formula; symmetry; case; functional; result
Ti2AlC; P63/mmc; H trapped at a vacancy of Ti, H next to 3 Ti, one Al atom moved from its own site to a site of Ti; r2SCAN; "closest H-Ti contact 1.96 Å; distance from H to the nearest ideal Al lattice site (vacant) 1.36 Å"
Ti2CN; #141; H trapped at a vacancy of C, H coordinated to 6 Ti, one N atom shifted from its own site onto the C sublattice; r2SCAN; "closest H-Ti contact 2.24 Å; distance from H to the nearest ideal N lattice site (vacant) 0.01 Å"